hexagonal ruthenium metal (P6_3/mmc), Mo on one Ru site paired with F displaced from the center of a second, vacant Ru site, cell with 96 lattice sites, actual separation 3.20 Å, nominal site separation 2.65 Å, no bridging host atom, F 3-fold coordinated to Ru; RPBE on rescaled r2SCAN geometries (remark: the same calculation in r2SCAN missed its lab check on indium's pairs in Cu and Ag; may include binding to the vacancy beside F; the interaction reaches far, so further shells and periodic images may matter); Eb (positive if bound): -0.008 eV
cubic iridium (Fm-3m), substitutional Mn-Mn pair on Ir sites, periodic simulation cell of 108 sites; r²SCAN (remark: this method missed its lab check on indium's pairs in Cu and Ag); Eb of the most stable configuration found (Eb > 0 for attraction): -0.017 eV